Computed values

We ran r²SCAN on Sc3S4 in Cmmm and found that its magnetic moment is 0.00 μB/atom.

We ran r²SCAN on Mn3CrTe6 in P-31c and found that its magnetic moment is 1.50 μB/atom.

We ran r²SCAN on ScGa2N3 in I4/mmm and found that its magnetic moment is 0.00 μB/atom.

When Sn2CdAs2 in F222 is calculated with r2SCAN+rVV10, the magnetic moment is 0.00 μB/atom.

When LiSbN2 in I-42d is calculated with r²SCAN, the magnetic moment is 0.00 μB/atom.

We ran r²SCAN on BaSr7Ti4Tc4O24 in P4/mmm and found that its magnetic moment is 0.00 μB/atom.

We ran r²SCAN on SnPbCa2Sr4O2 in P4/mmm and found that its magnetic moment is 0.00 μB/atom.

When Ni3Mn2Si3 in Pm is calculated with r²SCAN, the magnetic moment is 0.00 μB/atom.